DFT results

| Crystal | Space group | Case | Theory | Result |
|---|---|---|---|---|
| Zn2NiTi | F-43m, No. 216 | (210) face, spin polarisation off | r2SCAN | electron work function 4.3 eV |
| Sc2AsSe | R-3m, No. 166 | neutral Se vacancy (VSe) | r2SCAN | change in net spin moment caused by a single vacancy 0.00 Bohr magnetons |
| NiSnO3 (nickel stannate) | R-3, No. 148 | (0001) face | the study of adsorption in HSE06 (starting from r2SCAN's structures) | OH adsorption energy (HSE06) 1.47 eV |
| ZnCu2SiTe2S2 | Fmm2, No. 42 | - | r2SCAN+rVV10 | calculated electronic band gap 0.4 eV |